DFT results

With r²SCAN+U, we obtain for CaLaFe2O6 (Pmn21) an avg. Bader vol. (Ca) of 11.6 Å^3, an avg. Bader vol. (La) of 17.0 Å^3, an avg. Bader vol. (Fe) of 7.0 Å^3 and an avg. Bader vol. (O) of 12.1 Å^3.

With r²SCAN, we obtain for Co4MnSe8 (F-43m, #216) a local magnetic moment on Mn of 3.73 Bohr magnetons.

With r²SCAN, we obtain for Fe6NiPt (Cmmm, #65) an E_form of -0.10 eV per atom.

Calculations on CsGeClF2 (P21/m) with r²SCAN+rVV10 yield a 3p orbital population per Cl atom (occupied states) of 5.5, an occupied Cl 3p band centre relative to the VBM of -2.26 eV, a 2p orbital population per F atom (occupied states) of 5.6 and an occupied F 2p band centre relative to the VBM of -4.13 eV.

With r²SCAN+U+rVV10, we obtain for TlSrTiCl6 (Cc) a NN Ti–Cl separation of 2.41 Å, a NN Sr–Cl separation of 2.94 Å and a NN Tl–Cl separation of 3.07 Å.

Calculations on Sr2PtScO6 (C2/m, #12) with r²SCAN yield a net magnetization of 0.091 T and an electron spin polarisation at εF of -80 %.

Calculations on CaInSnBi (Pmmm, #47) with r²SCAN+rVV10 yield a magnitude of the Bi quadrupole coupling constant of 561 MHz and a highest NQR transition frequency for Bi of 92.7 MHz.

With r²SCAN+rVV10, we obtain for K5LiBi2 (P6_3/mmc, #194) a magnitude of the Bi quadrupole coupling constant of 36.1 MHz and a highest NQR transition frequency for Bi of 6.02 MHz.

With r²SCAN, we obtain for CaMg2Ir (Pnma, #62) a maximum ρλ over the transport axes of 25.4 ×10⁻¹⁶ Ω m².

With r²SCAN, we obtain for V2Ni9As (P4/mmm, #123) a 4p orbital population per As atom (occupied states) of 3.9 and a centre of gravity of the occupied As 4p states with respect to the Fermi energy of -5.57 eV.

With HSE06, we obtain for perovskite DyCoO3 (remark: 4f levels left out) a calculated minimum direct band gap of 3.17 eV.

With r²SCAN+rVV10, we obtain for HgGa2Se3S (P1, #1) an effective mass of electrons of 0.17 m₀.

Calculations on AgGaCl5 (C2/c, #15) with r²SCAN+rVV10 yield a NN Ga–Cl separation of 2.16 Å and a NN Ag–Cl separation of 2.42 Å.

With r²SCAN, we obtain for CsNa3Li12Ge4O16 (I4/m, #87) a stiffness coefficient c16 of 1.8 GPa.

Calculations on SrHf2F10 (C2/c) with r²SCAN yield a stiffness coefficient c44 of 13.3 GPa, a stiffness coefficient c55 of 58.9 GPa, a stiffness coefficient c66 of 18.7 GPa, a stiffness coefficient c15 of -7.7 GPa, a stiffness coefficient c25 of 3.7 GPa and a stiffness coefficient c35 of -12.1 GPa.

With HSE06, we obtain for Cs3Ta2AsS11 (P21/c) a calculated bandgap energy of 2.75 eV.